Computed values

r2SCAN+rVV10 predicts that KSr2Ir (R-3m) has a shear modulus of 4 GPa and a Young's modulus of 11 GPa.
r2SCAN+D4 gives ZnGeS3 (Cm) a shear modulus of 25 GPa and a Young's modulus of 62 GPa.